DFT results

Within SevenNet-0 (machine-learned potential), CoRuSi2 in P21 is found to have a lowest optical phonon at the zone centre (negative if imaginary) of 106.0 cm⁻¹.
a (110)-oriented ordered Mg0.5Zn0.5O surface in P4/mmm (8.6 Å slab) was studied in PBEsol+U, where its ionization potential equals 5.2 eV.